First-principles data

Q: What does r2SCAN+rVV10 give for the TaPr$_3$O$_4$I$_6$(10$\bar{1}$0) surface [No. 176] (remark: 4f levels left out)?
A: The ionization energy (IE) calculated with a semilocal XC functional is 6.42 eV and the χ (semilocal DFT) is 4.36 eV.

Q: What does r2SCAN give for the Pr$_2$Te$_4$O$_{11}$(101) surface [No. 15] (against: InP) (remark: 4f levels left out)?
A: The ionization energy (IE) calculated with a semilocal XC functional is 5.78 eV and the χ (semilocal DFT) is 1.84 eV.